Crystal	Case	Method	Result
second intermediate in the aqueous cleavage of the Si-N bond of Si(NH2)3-NHSiH3 (a cluster model of silicon nitride) by water	3 further explicit waters, in pure water, associative path; at this point: adduct	B3LYP-D4/C-PCM	Si–N(leaving group) distance 2.047 Å; Si–O bond distance (new bond) 1.649 Å; angle subtended at the central atom by the added group and the leaving group 88 °
sixth transition state in the aqueous cleavage of the Si-N bond of Si(NH2)3-NHSiH3 (a cluster model of silicon nitride) by H2SO4	3 further explicit waters, etchant at 1 mol/L, its parts already together, associative path; at this point: H transfer	B3LYP-D4/C-PCM	Si–N(leaving group) distance 1.961 Å; magnitude of the unstable-mode frequency 976 1/cm
fourth transition state in the aqueous cleavage of the Si-N bond of Si(NH2)3-NHSiH3 (a cluster model of silicon nitride) by two HF	3 further explicit waters, etchant at 1 mol/L, its parts already together, associative path; at this point: H transfer	B3LYP-D4/C-PCM	Si–N(leaving group) distance 1.906 Å; magnitude of the unstable-mode frequency 652 1/cm
the fourth intermediate in the aqueous cleavage of the Si-N bond of Si(NH2)F2-NHSiH3 (a cluster model of silicon nitride) by H3PO4	3 further explicit waters, etchant at 1 mol/L, associative path; at this point: adduct	B3LYP-D4/C-PCM	Si–N(leaving group) distance 1.947 Å
fifth intermediate in the aqueous cleavage of the Si-N bond of Si(CH3)(NH2)2-NHSiH3 (a cluster model of SiCN) by HF	3 further explicit waters, etchant at 1 mol/L, associative path; at this point: adduct	B3LYP-D4/C-PCM	Si–N(leaving group) distance 1.987 Å
second intermediate in the aqueous cleavage of the Si-N bond of Si(OH)2-NH in the ring Si(OH)2NH(SiH2NH) (a cluster model of silicon nitride) by water (helped by H3PO4)	3 further explicit waters, etchant at 1 mol/L, associative path; at this point: adduct	B3LYP-D4/C-PCM	Si–N(leaving group) distance 2.036 Å
gaseous Si(NiPr2)(OMe)3	-	PBE0-D3(BJ)	d_Si-N (central atom-ligand bond) 1.693 Å; d_Si-O (central atom-ligand bond) 1.637 Å; central Si atomic charge from intrinsic atomic orbitals 1.72 e; q_Bader(Si), central atom 3.24 e
the first intermediate in the aqueous cleavage of the Si-N bond of Si(NH2)F2-N(SiH3)2 (a cluster model of silicon nitride) by F⁻	3 further explicit waters, etchant at 1 mol/L, associative path; at this point: adduct	B3LYP-D4/C-PCM	Si–N(leaving group) distance 1.755 Å